Calculated properties

When Ru(dmbd)(CO)3 adsorbed on Ru(10-15) precovered with 1.2 dmbd per nm² (1.69 nm² cell, dmbd: 2,3-dimethylbutadiene) is calculated with rev-vdW-DF2 (remark: an adsorbed state may be short-lived), the shortest adsorbate-surface Ru-Ru bond length is 2.60 Å, the minimum adsorbate–surface C–Ru distance is 2.10 Å, the minimum adsorbate–surface O–Ru distance is 2.39 Å, the largest C-C bond length inside the adsorbate is 1.52 Å, the largest Ru-C bond length inside the adsorbate is 2.33 Å and the largest C-O bond length inside the adsorbate is 1.28 Å.

When Ru(cyclo[C(CH2CH2)CHCHCHCH])* on Al/Ru-terminated RuAl(110) is calculated with rev-vdW-DF2, the shortest adsorbate-surface Ru-Ru bond length is 2.40 Å, the minimum adsorbate–surface Ru–Al distance is 2.52 Å, the minimum adsorbate–surface C–Ru distance is 2.20 Å, the minimum adsorbate–surface H–Ru distance is 1.86 Å, the largest C-H bond length inside the adsorbate is 1.21 Å and the largest C-C bond length inside the adsorbate is 1.51 Å.